When NbNiGe (Pnma, orthorhombic) is calculated with DFT-r2SCAN, the longest Nb bond length in the first coordination shell is 3.471 Å. When Nb3VO8 (Pmmm, orthorhombic) (uniaxial [100] strain of -0.8%) is calculated with DFT-r2SCAN, the longest Nb bond length in the first coordination shell is 2.065 Å and the average transverse strain is 0.255 %. When Rb2NbBr2I4 (C2/m, monoclinic) (uniaxial [100] strain of +1.5%) is calculated with DFT-r2SCAN, the longest Nb bond length in the first coordination shell is 2.829 Å. When TiNb2MoS8 (Imm2) (at 1 GPa) is calculated with r2SCAN+D3(BJ), the longest Nb bond length in the first coordination shell is 2.461 Å and the volumetric change is -2.162 %.